Calculations on Zr2CoGa2 (C2/m) with r²SCAN yield a net magnetic moment of 0.00 μB per atom. Calculations on Mn₅Ta₄Sc (#123) with r²SCAN yield a shear modulus of 91.1 GPa, a Young's modulus of 228 GPa, a Poisson ratio of 0.25, a density of 11.3 g/cm³, a hydrostatic bulk modulus of 149 GPa and a universal anisotropy index of 0.26. Calculations on PdBa (#194) with r²SCAN yield a shear modulus of 14.7 GPa, a Young's modulus of 39.5 GPa, a Poisson ratio of 0.34, a density of 6.50 g/cm³, a hydrostatic bulk modulus of 40.6 GPa and a universal anisotropy index of 0.17. With r²SCAN, we obtain for Ti₃La₂O₉ (#12) an elastic constant (C11) of 339 GPa, an elastic constant (C12) of 119 GPa, an elastic constant (C13) of 148 GPa, an elastic constant (C22) of 335 GPa, an elastic constant (C23) of 141 GPa and an elastic constant (C33) of 321 GPa. With r²SCAN, we obtain for Pt6Cu5Si (Immm) a states at the Fermi level per eV per atom of its element (Pt 5d) of 0.33, a states at the Fermi level per eV per atom of its element (Cu 3d) of 0.19 and a states at the Fermi level per eV per atom of its element (Si 3p) of 0.22. With r²SCAN+rVV10, we obtain for PaLa₂K₂Se₆ (#12) a computed least direct gap of 0.88 eV and a computed band gap with spin-orbit coupling of 0.70 eV. Calculations on Y4NBr3Cl2 (C2/m) with r²SCAN+rVV10 yield a field gradient Vzz (N) of -1.34 ×10²¹ V/m², a field gradient's asymmetry (N) of 0.63, a quadrupole coupling size (N) of 0.662 MHz, a highest NQR line (N) of 0.601 MHz, a field gradient Vzz (Cl) of -1.69 ×10²¹ V/m² and a field gradient's asymmetry (Cl) of 0.84. With r²SCAN, we obtain for Ga₂Ag₄Mg (#70) a colour CIELAB (L*) of 89, a colour CIELAB (a*) of -1, a colour CIELAB (b*) of 1 and a colour CIELAB (C*) of 1.